Computed values

| Formula | Symmetry | Method | mh* (harmonic average over directions) [mₑ] | Hill shear modulus [GPa] | E_VRH [GPa] | Elastic stiffness constant C11 [GPa] | Elastic stiffness constant C12 [GPa] |
|---|---|---|---|---|---|---|---|
| KLi4NBr2 | R-3m | DFT-PBEsol | 1.021 | 17.16 | 43.40 | 49.78 | 23.21 |